formula & symmetry & method & magnetization M [Bohr magnetons per atom] \\
\hline
K3Zn2F7 & I4/mmm & r2SCAN+rVV10 & 0.00 \\